Calculated properties

1. L12 Cu₃Pt: r²SCAN+rVV10 net spin moment 0.0 Bohr magnetons per atom
2. copper(II) telluride (R-3m): r2SCAN line resistivity at 8 nm linewidth and 300 K (square cross-section, r2SCAN) 30.5 micro-ohm cm
3. ruthenium monoboride (P-6m2): r2SCAN line resistivity at 8 nm linewidth and 300 K (square cross-section, r2SCAN) 11.1 micro-ohm cm
4. Mg₃NO₃Sc (P4/mmm): DD-r²SCANH bandgap difference (lowest direct − fundamental, DD-r2SCANH) 0.00 eV
5. Na₇Se₂Tl (I4/mmm): r²SCAN+rVV10 net spin moment 0.0 Bohr magnetons per atom
6. BiHgSr (P6₃mc): HSE06 theoretical band gap Eg 0.0 eV
7. Cl₃Ge (R-3): r²SCAN+D4 D_calc 2.44 g/cc
8. Ni₂YZn₃ (P6/mmm): r²SCAN+rVV10 net spin moment 0.0 Bohr magnetons per atom